Pd (under biaxial strain of -1.5% in the (111) plane) was studied in DFT-PBEsol, where its density of states within about 0.2 eV of the Fermi level equals 2.138 states/eV per atom, its mean Fermi velocity equals 3.074 10⁵ m/s, its energy relative to the unstrained cell equals 6.028 meV/atom and its mean in-plane stress, positive in tension equals -5.061 GPa.

Within DFT (r2SCAN), Y4CoNi3Sn2 (Cm) (under biaxial strain of -0.5% in the (010) plane) is found to have a density of states within about 0.2 eV of the Fermi level of 0.653 states/eV per atom, an energy relative to the unstrained cell of 0.442 meV/atom and a mean in-plane stress, positive in tension of -0.703 GPa.

Within LAK, BaSrMnSbO6 (F-43m) is found to have a density of states within about 0.2 eV of the Fermi level of 0.151 states/eV per atom, a spin polarisation near the Fermi level of 100 % and a largest spin moment on one atom of 3.754 μB.

RuAu7 (Fm-3m) was studied in rSCAN, where its density of states within about 0.2 eV of the Fermi level equals 0.856 states/eV per atom.

Hf2AlC MAX phase was studied in DFT (r2SCAN), where its density of states within about 0.2 eV of the Fermi level equals 0.271 states/eV per atom, its shear modulus (Hill average) equals 115.0 GPa, its Young's modulus (Hill average) equals 272.7 GPa, its elastic constant C11 equals 308.9 GPa, its elastic constant C12 equals 65.97 GPa and its elastic constant C13 equals 68.94 GPa.

Rh6Pt (C2/m) (ε_[010] = +1.6%, uniaxial) was studied in OFR2, where its density of states within about 0.2 eV of the Fermi level equals 1.421 states/eV per atom.

MoReTe4 (P-6m2) (at 4 GPa) was studied in DFT (LDA), where its density of states within about 0.2 eV of the Fermi level equals 0.578 states/eV per atom.

Within DFT (r2SCAN), Hf2V3Rh (R-3m) (-0.5% biaxial strain in the (0001) plane) is found to have a density of states within about 0.2 eV of the Fermi level of 0.567 states/eV per atom, an energy relative to the unstrained cell of 0.628 meV/atom and a mean in-plane stress, positive in tension of -1.233 GPa.

La2Zn5Al3 (P-4m2) (at 1.5 GPa) was studied in SOGGA (remark: doubtful), where its density of states within about 0.2 eV of the Fermi level equals 0.382 states/eV per atom.

NiHg8 (I4/mmm) (keeping the NiAu8 lattice) was studied in SG4, where its density of states within about 0.2 eV of the Fermi level equals 0.374 states/eV per atom.

Within DFT-PBEsol, HfZrSi2 (P4/mmm) (+3% uniaxial strain along [100], other dimensions held) is found to have a density of states within about 0.2 eV of the Fermi level of 0.255 states/eV per atom, a mean Fermi velocity of 3.820 10⁵ m/s, an energy relative to the unstrained cell of 9.668 meV/atom and a uniaxial stress, positive in tension of 5.132 GPa.

Within BEEF-vdW, V3Co2 (C2/c) is found to have a density of states within about 0.2 eV of the Fermi level of 1.285 states/eV per atom.

Within MVS, Cu3NiTe4 (P-43m) (keeping the Cu3ZnTe4 lattice) is found to have a density of states within about 0.2 eV of the Fermi level of 0.646 states/eV per atom.

CoPtCu5 (Cm) (under biaxial strain of -1% in the (001) plane) was studied in vdW-DF-cx, where its density of states within about 0.2 eV of the Fermi level equals 0.713 states/eV per atom, its spin polarisation near the Fermi level equals -52.12 % and its largest spin moment on one atom equals 1.493 μB.

Within rSCAN, InGa3NSb3 (P3m1) is found to have a density of states within about 0.2 eV of the Fermi level of 0.201 states/eV per atom.

Sc2Ti2BiSb (I4mm) was studied in DFT-PBEsol, where its density of states within about 0.2 eV of the Fermi level equals 1.108 states/eV per atom.